Calculated properties

HISS gives In on Al's site near the interface of Al2O3 on As-terminated In0.5Ga0.5As(001) (0.2 Å into the amorphous Al2O3 from interface 1, the upper As-terminated (001) face of In0.5Ga0.5As against Al2O3, at a site bonded to 1 As + 4 O) (remark: one site in one model; shallow levels aren't counted; includes a wider rearrangement of the stack) a stable charge with the Fermi level at the VBM of In0.5Ga0.5As of 0.00 e and a stable charge with the Fermi level at the CBM of In0.5Ga0.5As of -2 e.